Calculated properties

Pt4Ag (I4/m) | r2SCAN | mean atomic volume 16 Å3/atom
WSc2B6 (P6/mmm) | r2SCAN+rVV10 | mean atomic volume 9 Å3/atom
In2CdGeO6 (R-3) | PBEsol | formation energy -1.5 eV atom⁻¹
NbAlO4 (Cmmm), -1% biaxial strain in the (100) plane | TM | mean atomic volume 10 Å3/atom
ScSbS2F2 (Pmn2_1) | optB88-vdW | me* 1.26 mₑ
Ga5Sc3N8 (P3m1) | PET-OMAD-S (machine-learned potential) | minimum optical phonon frequency ω_min at the Γ point (imaginary modes negative) 41.60 cm⁻¹
AlInZn3Se3S3 (P1) | PET-OMat-S (machine-learned potential) | modulus of rigidity (Hill average) 23.31 GPa | aggregate Young's modulus Y (VRH) 58.61 GPa | frequency of the highest optical mode at Γ in the computed cell 413.6 cm⁻¹ | ΔH_mix relative to Zn3InAlSe6 (R3) and Zn3InAlS6 (R3) 1.316 meV atom⁻¹ | Hill-averaged Poisson ratio 0.257 | vL (polycrystal) 4.109 km/s
InPt4Ba (F-43m) | MS-PBEl | density of electronic states g(E) within roughly 0.2 eV on either side of the Fermi level 0.303 states/eV per atom